{"formula": "SiTe2", "case": "Sn substituting for Si in a sheet, 1 in 8", "xc": "DFT-PBEsol", "electron affinity χ [eV]": 4.14}
{"formula": "orthorhombic MgCdS2", "sg": "Pna2_1, no. 33", "case": "(010) surface plane, film 8.1 angstroms in thickness", "xc": "hybrid DFT (HSE06)", "electron affinity χ [eV]": 3.39}
{"formula": "Zn4STe3", "sg": "I-42m", "case": "(100) surface, 8.8 Å film", "xc": "hybrid DFT (HSE06)", "electron affinity χ [eV]": 3.51}
{"formula": "MgCdTe2", "sg": "Cm", "case": "(010) surface, 11.4 Å film", "xc": "DFT (r2SCAN)", "electron affinity χ [eV]": 3.44}
{"formula": "monoclinic SrGeV2O8", "sg": "C2/m, no. 12", "case": "(110) surface plane, film 9.2 angstroms in thickness", "xc": "DFT (r2SCAN)", "electron affinity χ [eV]": 5.71}
{"formula": "SbBO3", "case": "Ti substitutional on Sb (Ti_Sb) in a sheet, sublattice concentration 1/6", "xc": "HISS", "remark": "doubtful", "electron affinity χ [eV]": 1.58}
{"formula": "triclinic AuCoF6", "sg": "P-1, no. 2", "case": "2D sheet, 1 monolayer", "xc": "rMS-RPBEl", "electron affinity χ [eV]": 7.01}
{"formula": "trigonal PbAl2ZrO6", "sg": "P-3m1, no. 164", "case": "(11-20) surface plane, film 3.4 angstroms in thickness", "xc": "WC", "electron affinity χ [eV]": 2.78}
{"formula": "tetragonal AgCuIn2S4", "sg": "I-42m, no. 121", "case": "(100) surface plane, film 5.6 angstroms in thickness", "xc": "DFT-PBEsol", "electron affinity χ [eV]": 4.82}
{"formula": "monoclinic Zn3SSe2", "sg": "Cc, no. 9", "case": "(010) surface plane, film 11.8 angstroms in thickness", "xc": "hybrid DFT (HSE06)", "electron affinity χ [eV]": 3.49}
{"formula": "ZrPd2O6", "sg": "P-31m", "case": "(11-20) surface, 7.6 Å film", "xc": "DFT (r2SCAN)", "electron affinity χ [eV]": 6.49}
{"formula": "CdCo2F6", "sg": "P-31m", "case": "(10-10) surface, 13.4 Å film", "xc": "hybrid DFT (HSE06)", "electron affinity χ [eV]": 3.29}
{"formula": "trigonal CsKNa2Te2", "sg": "P-3m1, no. 164", "case": "(10-10) surface plane, film 13.9 angstroms in thickness", "xc": "DFT (r2SCAN)", "electron affinity χ [eV]": 2.46}
{"formula": "monoclinic SrAgCrTe3", "sg": "P2_1/m, no. 11", "case": "(010) surface plane, film 8.4 angstroms in thickness", "xc": "TASK", "electron affinity χ [eV]": 4.47}
{"formula": "SrCuBiS3", "sg": "P21/m", "case": "(010) surface, 3.9 Å film", "xc": "PBEsol+D3(BJ)", "electron affinity χ [eV]": 2.89}
{"formula": "orthorhombic Hg3Zn2Te5", "sg": "Imm2, no. 44", "case": "(010) surface plane, film 11.2 angstroms in thickness", "xc": "r2SCAN+D3(BJ)", "electron affinity χ [eV]": 3.97}